First-principles data

HSE06+D3(BJ) gives a vacant S site near the interface between a monolayer of MoS₂ and its h-BN overlayer (1.5 Å deep in single-layer MoS₂ (interface 2), Mo-coordinated site, CN = 3) (remark: one site in one model; this method missed its lab check) an isotropic part of the 95Mo hyperfine tensor at the atom with the largest spin, charge state -2 of 35.5 MHz.